According to PBEsol, C replacing O (C_O) in corundum-type Ga2O3 (q = -1, spin S = 1/2) has a nearest-neighbor C–Ga distance (2 Ga atoms) of 1.92 Å, a C–Ga bond-stretching stiffness for each of the 2 Ga atoms closest to C of 12.5 eV/Å², a C–Ga distance (3rd to 4th nearest Ga atoms) of 2.04 Å and a k_stretch(C–Ga) for the 3rd–4th nearest Ga of 5.0 eV/Å².